DFT results

Q: What does scalar-relativistic r2SCAN give for the isolated neutral Sb–Cs diatomic system (lab energies for Sb on stationary Cs, classical scattering off the repulsive wall of the lowest electronic state found) (remark: not checked against measurements)?
A: The nuclear stopping cross section (at 192 eV) is 601 eV Å², the nuclear stopping cross section (at 575 eV) is 1120 eV Å², the nuclear stopping cross section (at 1916 eV) is 2070 eV Å² and the nuclear stopping cross section (at 5748 eV) is 3280 eV Å².

Q: What does LAK on r2SCAN geometries give for an In atom (neighbours O at 2.05, 2.06, 2.07 and 2.10 Å; nearest metal Ga at 3.16 Å; 2.16 Å from the defect) at an O vacancy (charge +1; the missing O was bonded to 2 In and 2 Zn; nearest metals In at 2.0 Å, Zn at 2.1 Å, In at 2.2 Å, Zn at 2.6 Å and Ga at 3.6 Å) in amorphous oxide with a metal composition of In:Ga:Zn = 5:1:6 (remark: not checked against measurements; a learned potential made the glass; the isotropic part lacks core polarization; this form is never the stable one in HSE06)?
A: The isotropic ¹¹⁵In hyperfine coupling is 195 MHz, the principal ¹¹⁵In hyperfine value (smallest in size) is 185 MHz, the principal ¹¹⁵In hyperfine value (middle in size) is 186 MHz and the principal ¹¹⁵In hyperfine value (largest in size) is 213 MHz.